DFT results

At the r2SCAN level, tetragonal Pd₉In₂Sb (P4/mmm) shows a unscreened plasma energy of free electrons of 3.58 eV, a least unscreened plasma energy over polarisations of 3.32 eV, a plasmonic quality −ε1/ε2 at 633 nm of 0.32, a sunlight absorbed by an opaque piece of 36 %, a daylight through a 10 nm film of 18 % and a width of hyperbolic range of 0.00 eV.

According to r2SCAN, Pd3Ge (Pm-3m) has a unscreened plasma energy of free electrons of 1.68 eV, a lowest plasmon of 14.86 eV, a plasmonic quality −ε1/ε2 at 633 nm of 0.06, a sunlight absorbed by an opaque piece of 36 %, a daylight through a 10 nm film of 10 % and a mean interband ε2 from 800 to 2500 nm of 39.

According to r2SCAN, orthorhombic TaAl₂ (Pnma) has a unscreened plasma energy of free electrons of 4.05 eV, a least unscreened plasma energy over polarisations of 3.48 eV, a lowest plasmon of 18.51 eV, a sunlight absorbed by an opaque piece of 45 %, a daylight through a 10 nm film of 21 % and a width of hyperbolic range of 0.00 eV.

According to r2SCAN, monoclinic Sc₄SnAsTe₂ (P2/m) has a unscreened plasma energy of free electrons of 3.21 eV, a least unscreened plasma energy over polarisations of 2.93 eV, a lowest plasmon of 16.21 eV, a sunlight absorbed by an opaque piece of 59 %, a daylight through a 10 nm film of 38 % and a width of hyperbolic range of 0.00 eV.

According to r2SCAN, Y3Ni2Ag (P4/mmm) has a unscreened plasma energy of free electrons of 5.11 eV, a least unscreened plasma energy over polarisations of 4.36 eV, a lowest plasmon of 12.12 eV, a plasmonic quality −ε1/ε2 at 633 nm of 0.27, a sunlight absorbed by an opaque piece of 41 % and a daylight through a 10 nm film of 44 %.

At the r2SCAN level, cubic Mn₃S₄ (Fd3̄m) shows a unscreened plasma energy of free electrons of 1.95 eV, a lowest plasmon of 19.75 eV, a sunlight absorbed by an opaque piece of 66 %, a daylight through a 10 nm film of 56 % and a mean interband ε2 from 800 to 2500 nm of 10.

According to r2SCAN+rVV10, tetragonal LaSbTe (P4/nmm) has a unscreened plasma energy of free electrons of 4.25 eV, a least unscreened plasma energy over polarisations of 1.39 eV, a lowest plasmon of 15.18 eV, a sunlight absorbed by an opaque piece of 52 %, a daylight through a 10 nm film of 58 % and a width of hyperbolic range of 0.67 eV.

At the r2SCAN level, monoclinic Y₄Ag₃In₂ (C2/m) shows a unscreened plasma energy of free electrons of 2.72 eV, a least unscreened plasma energy over polarisations of 2.31 eV, a lowest plasmon of 11.75 eV, a plasmonic quality −ε1/ε2 at 633 nm of 0.10, a sunlight absorbed by an opaque piece of 44 % and a daylight through a 10 nm film of 28 %.